Q: What does r²SCAN on HSE06 geometries give for the B-Fe pair (B(Si)–Fe(i)) in elemental silicon (charge +1, spin 2, about Cs symmetry, nucleus: Si with 1 B at 2.17 Å, 3 Si at 2.37 to 2.47 Å and 1 Fe at 2.54 Å, 2.54 Å from the atom with the most spin, mean of 2 alike)?
A: The net spin on the atom (in its Voronoi cell) is 0.038 electrons.